Simulation summary

1. Sc2InN3 in Cmcm, No. 63, (001) face, 9.1 Å thin film: GGA-PBEsol ionisation energy 4.20 eV
2. Li2PtF6 in P42/mnm, (100) surface, 4.6 Å film: HISS ionisation energy 10.13 eV
3. GeSi8C in R3m, (11-20) surface, 3.7 Å film: optB88-vdW ionisation energy 5.20 eV
4. SrGaAlS4 in P4/nbm, (101) surface, 9.2 Å film: PBEsol+D3(BJ) ionisation energy 6.04 eV
5. MgAgCl3 in R-3, No. 148, (11-20) face, 9.7 Å thin film: SOGGA ionisation energy 6.84 eV
6. marrite (AgPbAsS3), (001) face, 7.3 Å thin film: HSE ionisation energy 5.58 eV
7. Ba2CdB2O6, (100) slab, approx. thickness 8 Å, Ca instead of the outermost Ba: PBEsol+SOC ionisation energy 5.38 eV
8. HfPt3S8 in C2/m, No. 12, freestanding sheet, thickness of 2 layers: TASK ionisation energy 6.41 eV